| compound | space group | case | functional | remark | result |
|---|---|---|---|---|---|
| HfNi3 | Pm-3m, No. 221 | - | optB88-vdW | - | mean Fermi velocity 1.265 10⁵ m/s; shear modulus (Hill average) 73.88 GPa; Young's modulus (Hill average) 195.3 GPa; elastic constant C11 263.3 GPa; elastic constant C12 142.7 GPa; elastic constant C44 84.66 GPa |
| Ag2AuIn | R3m, No. 160 | lattice parameters set to Ag2ZnIn values | LAK | doubtful | mean Fermi velocity 10.59 10⁵ m/s |